| crystal | space group | method | result |
|---|---|---|---|
| Y₄Ni₃Sn | Pmm2, #25 | r2SCAN | field gradient Vzz (Sn) 1.82 ×10²¹ V/m²; field gradient's asymmetry (Sn) 0.44 |
| Ni₈As₂P | Immm, #71 | r2SCAN | field gradient Vzz (As) 2.87 ×10²¹ V/m²; field gradient's asymmetry (As) 0.24; quadrupole coupling size (As) 21.6 MHz; highest NQR line (As) 10.9 MHz; field gradient Vzz (P) 3.87 ×10²¹ V/m²; field gradient's asymmetry (P) 0.25 |